Computed values

formula  space group  case  functional  remark  result
the gas-phase dissociative ionization e⁻ + Si(OMe)2(OEt) → Si(OMe)2⁺ + OEt + 2 e⁻  -  -  r²SCAN-D4//ωB97X-D3(BJ)  not checked against measurements; a structure keeps a stray imaginary mode  minimum energy thermochemically required for the reaction at 0 K 11.14 eV
Ge  P63/mmc  B on Ge's site at the I3 (T2) stacking fault on (0001), in the q = -1 charge state  r²SCAN (VASP)  not checked against measurements  segregation energy at the site closest to the fault plane (negative = bound) -0.012 eV; ΔE_seg (most favorable site near the fault, negative = segregation favored) -0.063 eV
Cu(100)-supported Ni5 cluster  -  without surface reaction  RPBE  the same calculation in r2SCAN+rVV10 missed its lab check  energy of the heaped or upright form less the flat-lying form 0.00 eV
SiH2 adsorbed on hydroxylated monoclinic ZrO2(-111), with 4.5 bridging OH per nm²  -  coverage 0.75 per nm², intact  r²SCAN+rVV10  a bond of the surface opens  shortest Si(adsorbate)-Zr(surface) bond length 2.80 Å; shortest Si(adsorbate)-O(surface) bond length 1.79 Å; largest Si-H bond length change, adsorbed minus free molecule -0.021 Å
ZnEt2 adsorbed on bare NiSi(010), in the setting Pnma, whose b is the shortest axis  -  coverage 0.44 per nm², reacted: split into ZnC2H5 (on Ni and Si) and C2H5 (on Si), 1 Zn-C bond opened  r²SCAN+rVV10  not checked against measurements; the thin slab distorts; the surface is metastable, as it has a lower form; other products may be lower  reactive chemisorption energy, gas-phase reference (negative = exothermic) -2.96 eV
reaction Ti(NH2)3(g) → Ti(NH2)2(g) + NH2(g)  -  -  PBE0-D3(BJ)//ωB97X-D3(BJ)  not checked against measurements  BDE at 0 K 3.99 eV
reaction HfH2F2(g) + e⁻ → HfHF2(g) + H⁻(g)  -  -  r²SCAN-D4//ωB97X-D3(BJ)  not checked against measurements  minimum energy thermochemically required for the reaction at 0 K 2.64 eV
clean ruthenium (0001) surface  -  ordered monolayer of the thiol C12H26S (R-SH → RS* + ½ H2, R = dodecyl), areal density 4.54 nm⁻², 2-molecule supercell  BEEF-vdW on rev-vdW-DF2 geometries  this kind of calculation missed its lab check; such changes were mostly too negative  work function shift ΔΦ on coating -1.83 eV
amorphous In2O3  -  O atom (bonded to 4 In at 2.13 to 2.49 Å), non-defective cell, melt-quench realization 1  HSE06 on r²SCAN geometries  such values missed their lab check; a learned potential made the glass  C_Q (e²qQ/h) of ¹⁷O 3.64 MHz
isolated neutral H–H atom pair  -  lowest potential curve found, separated-atom asymptote set to zero  scalar-relativistic Hartree-Fock  not checked against measurements  E_int at R = 0.25 Å 16.47 eV; E_int at R = 0.3 Å 9.220 eV; E_int at R = 0.35 Å 4.605 eV; E_int at R = 0.4 Å 1.582 eV; E_int at R = 0.45 Å -0.424 eV; E_int at R = 0.5 Å -1.754 eV
isolated neutral Ga–Hg diatomic system  -  best candidate found for the electronic ground state  scalar-relativistic r²SCAN  -  HOMO energy at 2.4 Å -3.56 eV; HOMO energy at 2.6 Å -3.45 eV
SiC  F-43m  recoiling C atom, T = 0 K, 184 atoms, CN = 4 (Si), initial velocity along [0.32 -0.48 1], 26° off the PKA→bonded neighbor vector, impact parameter b = 0.8 Å to Si 1.7 Å ahead  r²SCAN molecular dynamics  not checked against measurements  stored energy of the relaxed damage for a recoil energy of 39.1 eV 11.66 eV; stored energy of the relaxed damage for a recoil energy of 42.8 eV 11.71 eV
electron ionization of gaseous Cu(CO)2 with neutral loss of Cu(CO) to leave CO⁺ and 2 free electrons  -  -  B2GP-PLYP-D3(BJ)//ωB97X-D3(BJ)  not checked against measurements  minimum energy thermochemically required for the reaction at 0 K 15.26 eV
F-for-O substitution in amorphous In-Ga oxide with 1 In to every 2 Ga  -  EF = EC, relative to ½F2 and ½O2, O site bonded in the pristine host to Ga at 1.93, 1.95 and 1.97 Å and In at 2.15 Å  HSE06  a learned potential made the glass; not checked against measurements; one site in one model; may include the glass's own relaxation; the ion has left its site, so it's more like an interstitial near a neutral vacancy  defect formation energy, q = -1 0.39 eV
isolated neutral Sr–Ta diatomic system  -  best candidate found for the electronic ground state  scalar-relativistic r²SCAN  -  HOMO energy at 2.4 Å -3.01 eV; HOMO energy at 2.6 Å -2.82 eV
amorphous In-Ga-Zn oxide (In:Ga:Zn = 3:2:1)  -  In atom (neighbours O at 2.15, 2.19, 2.21 and 2.24 Å; nearest metal Ga at 3.12 Å; 2.0 Å from the defect) with the most spin in its sphere at an O vacancy holding one H (charge 0; as H on metal; the missing O was bonded to 1 In, 1 Ga and 1 Zn; nearest metals Ga at 1.9 Å, In at 2.0 Å, Zn at 2.3 Å, In at 2.8 Å and Ga at 3.0 Å)  r2SCAN  not checked against measurements; a learned potential made the glass; it may ionize in a larger cell; this method's Ga and In couplings were 30 to 70% too small in two measured radicals; the isotropic part lacks core polarization; this form is never the stable one in HSE06  isotropic ¹¹⁵In HFCC 4617 MHz; weakest principal hyperfine coupling to the indium-115 nucleus 4544 MHz; intermediate-magnitude principal value of the ¹¹⁵In hyperfine tensor 4546 MHz; largest-magnitude principal value of the ¹¹⁵In hyperfine tensor 4760 MHz
gas-phase reaction AlI → Al + I  -  -  a collision-limit estimate on ωB97M(2)//PBE0-D3(BJ) with Lindemann falloff  not checked against measurements  log10 of an upper bound on the rate constant in s⁻¹ at 300 °C, in 100 Pa of N2 -25.8
gaseous Mo(CO)3(PF3)⁻  -  doublet, anion of: tricarbonyl(trifluorophosphine)molybdenum  ωB97X-D3(BJ)  -  highest CO ligand spin population (Hirshfeld) 0.24; Hirshfeld spin population on the trifluorophosphine ligand -0.01
non-crystalline SiO2 with 4.1 surface OH groups per square nanometer  -  reaction O-H* + WCl5 → O-WCl4* + HCl at a full inhibitor layer of (dimethylamino)trimethylsilane (bound by SiMe3(NMe2) + H* → SiC3H9* + C2H7N; 2.8 per nm²), 1.45 nm² supercell  r²SCAN+rVV10  one patch of a glass that a learned potential made; the slab has a lower form  Bader net atomic charge of the reacting O at the saddle point -1.37 e; Bader net atomic charge of the reacting H at the saddle point 0.49 e; Bader net atomic charge of the reacting W at the saddle point 2.38 e; Bader net atomic charge of the reacting Cl at the saddle point -0.46 e
an extra Al atom in amorphous Hf41Si11N48  -  relaxed from the largest voids, mean over sites  RPBE on r²SCAN geometries  the same calculation in r2SCAN missed its lab check; a learned potential made the glass; single hops understate the barrier to diffusion  energy barrier of the most facile single hop 1.06 eV; insertion energy at the transition state of the easiest hop, with respect to bulk Al 1.76 eV
isolated neutral In–Lu diatomic system  -  lowest electronic state found, positive when Lu carries the partial positive charge  scalar-relativistic r²SCAN  -  dipole moment with the atoms 2.6 Å apart 1.91 D
zinc-blende AlP  F-43m  As on Al's site, charge +2, no free-carrier scattering, 1e20 defects/cm³  HSE06 (partly with r²SCAN force constants) + T-matrix and Boltzmann transport  the same calculation in r2SCAN missed its lab check on dopants that give free carriers; the defect's scattering is probably a little low  mode-averaged phonon-defect scattering rate at ν = 1 THz 0.13 ns⁻¹; mode-averaged phonon-defect scattering rate at ν = 1.5 THz 0.77 ns⁻¹; mode-averaged phonon-defect scattering rate at ν = 2 THz 3.0 ns⁻¹; mode-averaged phonon-defect scattering rate at ν = 3 THz 25 ns⁻¹; mode-averaged phonon-defect scattering rate at ν = 4 THz 66 ns⁻¹; mode-averaged phonon-defect scattering rate at ν = 6 THz 42 ns⁻¹
a shorted capacitor of tetragonal (P4mm) BaTiO3 (001) between TiN(001) electrodes  -  17 cation planes thick, ending in TiO2, rock-salt TiN strained to fit the film, abrupt single-domain model  PBEsol on r²SCAN+rVV10 geometries  the same calculation in HSE06 missed its lab check; the electrode is strained by up to 6.1%; carriers spilled into the film in r2SCAN+rVV10, so barriers and fields reflect a pinned band edge, not the interface  electron barrier height for polarization directed away from the interface -0.09 eV; n-type SBH (polarization into the interface) -0.27 eV; depth of the valence-band maximum below the electrode Fermi level (P away from the interface) 1.90 eV; p-type SBH (polarization into the interface) 2.09 eV
the gas-phase dissociation NbO2Cl → NbOCl + O  -  -  r²SCAN-D4//ωB97X-D3(BJ)  not checked against measurements  BDE at 0 K 6.83 eV